Calculated properties

Crystal	Space group	System	Method	Remark	Result
clean rutile GeO2(110)	-	ordered monolayer of the sulfonic acid C6H6O3S (R-SO3H → RSO3* + H*, R = phenyl, H* on a surface anion), areal density 3.74 nm⁻², 2-molecule supercell	r²SCAN+rVV10 on rev-vdW-DF2 geometries	not checked against measurements; sensitive to the slab's thickness	per-molecule reaction energy ΔEr (from the uncoated surface and gaseous reactant, ΔEr < 0 favorable) -2.68 eV
gallium nitride GaN	-	defect pair of an iron-on-gallium substitution and a tin-on-gallium substitution, charge +1, spin 5/2, about Cs symmetry, nucleus: N with 2 Ga at 1.96 Å, 1 Fe at 1.99 Å and 1 Sn at 2.04 Å, 1.99 Å from the atom with the most spin	DD-PBE0 on HSE06 geometries	-	¹⁴N isotropic hyperfine coupling constant 5.25 MHz; ¹⁴N anisotropic hyperfine constant b (A∥ = a + 2b) 0.99 MHz; e²Qq/h (¹⁴N) 1.19 MHz; spin density integrated over the atom's Voronoi cell 0.151 electrons
Bi-doped InSb (F-43m, 4.5×10²⁰ cm⁻³, 3.12% of Sb sites substituted)	-	periodic doping, neutral charge state, lattice vectors held at pristine r2SCAN+rVV10 values, SOC off	r2SCAN	the same calculation in HSE06 missed its lab check	theoretical bandgap shift upon doping, measured between the host-like band edges -0.040 eV
non-crystalline InGaZnO4 formed by cooling at 3 kelvin per picosecond	-	metal with a share of the trapped electrons at interstitial H (charge -1; with two electrons trapped on metals)	HSE06 on r²SCAN geometries	such values missed their lab check, which had only other elements; a learned potential made the glass; most sites may ionize in a larger cell; some sites aren't minima in HSE06; most sites include a lasting rearrangement of the glass; most sites are probably less stable than at charge +1	7-site mean of the magnitude of C_Q = eQV_zz/h for In-115 bound to 5 O 235 MHz
a free-standing (112) film of 8 cation layers cut from tetragonal (P42/nmc) Hf0.5Zr0.5O2	-	indexed on a 3.6 × 3.6 × 5.2 Å cell, Hf and Zr in alternate planes, with 2 × (O replaced by 2 F) on each face per 37 Å² cell	r²SCAN on r²SCAN+rVV10 geometries	not checked against measurements; it may have no barrier to the lower form; only metastable	surface energy γ (mean of both faces, relative to the crystal and free HF and H2O at 0 K) -0.69 J/m²; energy measured from bulk monoclinic (P21/c) and reservoirs of free HF and H2O at 0 K -82.6 meV per cation; abs(E_vac(top face) − E_vac(bottom face)) 0.01 eV
SiO2(101) (α-cristobalite, 4.9 single silanols/nm²)	-	reaction Ga-O-H* + SiMe3(NMe2) → Ga-O-SiMe3* + HNMe2 (next cycle's ligand exchange; following O-H* + GaMe3 → O-GaMe2* + CH4 and then O-GaMe2* + H2O → O-GaMe(OH)* + CH4 and then O-GaMe(OH)* + H2O → O-Ga(OH)2* + CH4; the grafted Ga is bonded to one O and one OH of the surface), 1.63 nm² supercell	transition-state theory on rev-vdW-DF2//r²SCAN+rVV10	r2SCAN+rVV10 missed its lab check on barriers; a higher saddle may lie on the way; the barrier may be largely the molecule's release from another site; the starting surface has a lower form	log10 of the first-order rate constant in s⁻¹ for barrier crossing from the adsorbed state at 100 °C -4.0; log10 of the first-order rate constant in s⁻¹ for barrier crossing from the adsorbed state at 200 °C -0.7; log10 of the first-order rate constant in s⁻¹ for barrier crossing from the adsorbed state at 300 °C 1.5; log10 of the first-order rate constant in s⁻¹ for barrier crossing from the adsorbed state at 400 °C 3.0
initially bare Ru(10-10), after adsorbing 8.7 S per nm²	-	removal of one surface atom as Ru(g), 0.92 nm² cell	rev-vdW-DF2//r²SCAN+rVV10	not checked against measurements; an upper bound; r2SCAN+rVV10's magnetism here may be an artefact	removal energy at the easiest site found, with any ligands taken from the surface 9.20 eV
reaction Ir(hfac)(CO)2* → Ir(CF3C(O)CC(CF3)O)(CO)2* + H* on Ir(100)	-	hfac: hexafluoroacetylacetonate	rev-vdW-DF2	it probably has a faster way to split	carbon-hydrogen distance in the activated complex (bond being broken) 1.50 Å; absolute value of the transition-state imaginary frequency, frozen slab 820 cm⁻¹; transition-state net Bader charge of the adsorbate -0.70 e; ΔE_ZPE‡ for the forward reaction -0.15 eV
HF2⁻-mediated Si–N bond breaking with NH4⁺ participation in the SiCN model compound Si(CH3)2(NH2)-NHSiH3 in water	-	associative mechanism, 3 additional explicit waters, preformed etchant complex at 1 mol/L	PBE0-D3(BJ)/SMD//B3LYP-D4	this method missed its lab check	complexation free energy at 25 °C (reactant complex minus separated reactants) -0.1 kJ mol⁻¹; Gibbs free energy change at 25 °C from the separated reactants to transition state 1 (Si-F bond-forming step) 29.4 kJ mol⁻¹; free energy of intermediate 1 (adduct) at 25 °C with respect to the separated reactants -12.9 kJ mol⁻¹; ΔG(IM2) relative to isolated reactants (adduct, T = 25 °C) 16.8 kJ mol⁻¹; ΔG(TS3, Si–N cleavage) vs. separated reactants at 25 °C 20.0 kJ mol⁻¹; Gibbs free energy change from the separated reactants to the product complex at 25 °C -14.3 kJ mol⁻¹
heterostructure of SiO2 on 4H-SiC with (1-100) substrate orientation	-	C atom (bonded to 4 Si at 1.80 to 1.91 Å; 1.8 Å from the defect's centre; 0.3 Å into the 4H-SiC from the interface) at a Si dangling bond (backed by three C) (charge +1; 0.6 Å into the 4H-SiC from the interface) in a stack	HSE06 ΔSCF	atoms' shifts narrowly missed their lab check; one small model of the interface	defect-induced shift in the C 1s binding energy of the same atom 1.06 eV
the aqueous cleavage of the Ge-Ge bond of GeH3-GeH3 (a cluster model of germanium) by F⁻ with NH4⁺	-	3 further explicit waters, etchant at 1 mol/L, its parts already together, direct path with no adduct	LC-ωPBE-D3(BJ)/SMD//B3LYP-D4	this method missed its lab check; the change with temperature is unreliable; ωB97M-V's barriers for Ge and SiGe are far above those from measured etch rates	log10 of the per-bond transition state theory rate in s⁻¹ at 80 °C with 1 M preformed etchant complex -12.4
α-Al2O3	R-3c	C on O's site next to Zn on Al's site, charge +1, C1 symmetry	PBEsol at r²SCAN's lattice	-	average C–O bond length over 2 bonds to the defect C 1.537 Å
oxygen vacancy (V_O) in amorphous indium scandium oxide with In:Sc = 5:1	-	site-averaged, EF at the CBM, relative to ½O2	DD-PBE0	a learned potential made the glass; not checked against measurements; at some sites another trap is over 1 eV lower	ΔEf (charge 0) 3.60 eV
La/P co-doped tetragonal Hf0.5Zr0.5O2 (P42/nmc) with 9.38% La and 9.38% P on the cation sites	-	zero external stress, random alloy modelled by one Hf13Zr13La3P3O64 SQS	LDA	the same calculation in r2SCAN+rVV10 missed its lab check; the tetragonal cell is distorted, and is tetragonal only on average	energy difference from the monoclinic phase, E − E_monoclinic -147.0 meV per formula unit
beta-Ga2O3	-	defect pair of an indium-on-gallium substitution and a magnesium-on-gallium substitution, charge +1, spin 1, on the Ga site with 6 O at a mean 2.00 Å and the Ga site with 6 O at a mean 2.00 Å, about C1 symmetry, nucleus: Ga with 6 O at 1.92 to 2.12 Å, 2.12 Å from the atom with the most spin	r²SCAN on HSE06 geometries	the isotropic part lacks core polarization; in a test radical the isotropic part was over 25% off the all-electron value	⁶⁹Ga isotropic hyperfine coupling -20.0 MHz; anisotropic part (A∥ − a_iso)/2 of the ⁶⁹Ga hyperfine interaction 0.26 MHz
W(NtBu)2(NMe2)2 adsorbed on hydroxylated rutile SnO2(110), with 4.7 terminal OH and 4.7 bridging OH per nm²	-	0.58 intact molecules per nm²	r²SCAN+rVV10	the gap nearly closes, so it's sensitive to the cell and method; at best metastable, as a reacted form is lower in r2SCAN+rVV10	adsorbate net charge from Bader analysis 0.13 e; vacuum level shift upon adsorption -0.60 eV
4H-SiC	-	defect pair of a titanium-on-silicon substitution and an interstitial nitrogen atom, polytype 4H, total charge Q = 0, local symmetry Cs	r2SCAN	-	length of the defect's N-C bond 1.343 Å; total spin magnetic moment 1 μB
anatase TiO2	I41/amd, no. 141	nitrogen-on-oxygen substitution, spin magnetic moments of 1 and 0 μB in charge states +2 and +1, respectively, metastable in charge state +2	HSE06	one charge is never the lowest (negative U); such barriers missed their lab check, and real ones can be far lower	classical barrier to electron trapping by the defect in charge state +2, from configuration-coordinate curves 0.00 eV; Eb (Marcus), electron capture, q = +2 0.00 eV
YAG (Y3Al5O12)	Ia-3d	Nb on Y's site	DD-RSH-CAM	less sure for a partly filled d or f shell; the carriers may be the host's own; a charge may not be stable; the host's gap may be too wide	acceptor ionization energy (-/0) 7.25 eV; Ec − ε(-/0) 0.83 eV
cubic nickel silicide NiSi2	Fm-3m, no. 225	vacancy-assisted molybdenum migration, replacing nickel, with a nickel-site vacancy as its partner	PBEsol on r²SCAN geometries	not checked against measurements; an upper bound; activation energies built on it missed their lab check	barrier to long-range 3D migration 2.99 eV; highest saddle-point energy for solute jumps, relative to the most stable solute–vacancy pair 2.99 eV
non-crystalline In-Ga oxide of metal composition In:Ga = 1:5	-	O atom (bonded to 2 In and 2 Ga; 3.27 Å from the defect) at an O vacancy holding one H (charge -1; as H on metal; the missing O was bonded to 3 Ga; nearest metals Ga at 1.7 Å, Ga at 1.8 Å, Ga at 2.2 Å, In at 3.2 Å and Ga at 3.4 Å)	LAK on r²SCAN geometries	such values missed their lab check; a learned potential made the glass; metals trap two of the electrons, and in HSE06 such forms are almost never as stable as charge +1	oxygen-17 quadrupolar coupling C_Q 1.00 MHz
atomic boron adsorbed on the aluminum-terminated (110) surface of Al3Ti	-	1.4 B/nm², most stable site	rev-vdW-DF2	-	largest atomic displacement in the host lattice 0.39 Å; deformation energy E_def of the host lattice 0.41 eV
cuprite Cu2O	-	defect pair of a sodium-on-copper substitution and an interstitial hydrogen atom, most stable geometry for each charge state	r2SCAN	the supercell may bias an open shell's anisotropy; not checked against measurements	lowest eigenvalue of the elastic dipole tensor in charge state 0 (positive for lattice expansion) 5.7 eV; intermediate eigenvalue of the elastic dipole tensor in charge state 0 (positive for lattice expansion) 7.1 eV; maximum eigenvalue of the elastic dipole tensor Pij for q = 0 (positive = expansive) 8.5 eV
Cu	Fm-3m	ordered alloy with Au on 1 of 16 Cu sites, neutral Cu15Au cell of symmetry Im-3m, in tension along [110], other stresses relaxed	PBEsol	not checked against measurements; earlier instabilities weren't tested	ideal tensile strength σ_ideal at the first Cauchy stress maximum 5.08 GPa; nominal tensile strain at the stress maximum 7.5 %; relative change in ideal tensile strength (ITS) compared with the undoped material -10.5 %
Si0.5Ge0.5(100)-(2×1):Cl with one Cl per dimer atom	-	surface Si atom (bonded to 2 Si and Ge, and to F of the adsorbate; 3.3 Å below the adsorbate-free surface's top heavy atom) beside reacted ClF3 (split into Cl (on Si) and 3 × F (on Si)), surface coverage 0.82 nm⁻²	r²SCAN on r²SCAN+rVV10 geometries	one random arrangement of the alloy; other products may be lower	Q_Bader of Si (ground state) 0.96 e; Bader charge on core-ionised Si, counting the hole's positive charge 0.00 e
Zn-Hf co-doped h-BN-like Al0.67Sc0.33N (2.08% Zn, 2.08% Hf of cation sites), constrained to be planar	-	zero external stress, random alloy modelled by one Al30Sc16HfZnN48 SQS	HSE06 on r²SCAN+rVV10 geometries	this method missed its lab check	theoretical VBM–CBM gap (counting any defect levels) 2.83 eV
polar orthorhombic (Pca21) ZrO2 with Mg on 6.25% of the cation sites and W on 6.25% of the cation sites	-	stress-free, one quasi-random Zr28Mg2W2O64 cell, lowest unconstrained path found for polarization reversal in 32 formula units	r²SCAN+rVV10	not checked against measurements	barrier height for polarization switching 19.7 meV per formula unit
Mo(110), with half a layer of O in threefold hollows (2×1)	-	C atom (in C13H17HfO; bonded to 3 H and C; 3.0 Å above the adsorbate-free surface's top heavy atom) of reacted Hf(MeCp)2Me(OMe) (split into C13H17HfO (on Mo and O) and CH3 (on Mo)), coverage 0.55 per nm²	r²SCAN on r²SCAN+rVV10 geometries	other products may be lower	Q_Bader of C (ground state) 0.07 e; Bader charge on core-ionised C, counting the hole's positive charge -1.12 e; increase in the adsorbate's Bader electron population with the core hole (an overestimate of the charge transfer) 0.39
neodymium-doped wurtzite GaN (33.3% of cation sites)	-	zero stress, one Ga32Nd16N48 special quasirandom structure (SQS), single-domain	r2SCAN	the same calculation in r2SCAN+rVV10 missed its lab check	piezoelectric strain constant d33 11.3 pm/V; piezoelectric strain constant d31 -6.3 pm/V; piezoelectric strain constant d15 -9.6 pm/V; effective thin-film piezoelectric constant d33,f, clamped in plane, along c 5.28 pm/V
the aqueous cleavage of the Si-C bond of SiH-CH2 at a corner of the cage Si4(CH2)6, whose other corners bear H (a cluster model of SiC) by HF	-	3 further explicit waters, etchant at 1 mol/L, direct path with no adduct	ωB97M-V/C-PCM//B3LYP-D4	this method missed its lab check	complexation free energy at 25 °C (reactant complex minus separated reactants) 35.3 kJ mol⁻¹; TS1 free energy relative to the separate reactants at 25 °C (2 H transfers) 193.5 kJ mol⁻¹; relative Gibbs energy of the intermediate (bond unbroken, 25 °C, separated reactants = 0) 191.2 kJ mol⁻¹; Gibbs energy of the second transition state relative to the separated reactants (Si-F forms and Si-C breaks, 25 °C) 204.2 kJ/mol; Gibbs free energy change from the separated reactants to the product complex at 25 °C -59.8 kJ mol⁻¹
cubic C	Fd-3m, no. 227	substitutional beryllium impurity, charge -1, spin 1/2, about C3v symmetry, nucleus: C with 4 C at 1.53 to 1.55 Å, 2.41 Å from the atom with the most spin, mean of 3 alike	r²SCAN on HSE06 geometries	-	spin density integrated over the atom's Voronoi cell 0.038 electrons
initially bare TiN(100), then modified (N replaced by 3 F: 1.4 per nm²)	-	recoil ejection of TiF2 from the surface, kick along the outward normal to the group TiF2 as a whole with ligands that it shared with its neighbours, which has 4 Ti-N and 4 F-Ti bonds to the surface and whose Ti lies 1.79 Å below the highest atom, 0.71 nm² cell at 0 K, one trajectory after a recoil of 9.158 eV	r²SCAN molecular dynamics	-	attractive force drawing TiF2 back to the surface after 137.66 fs 0.40 eV/Å; attractive force drawing TiF2 back to the surface after 171.34 fs 0.26 eV/Å; attractive force drawing TiF2 back to the surface after 207.83 fs 0.22 eV/Å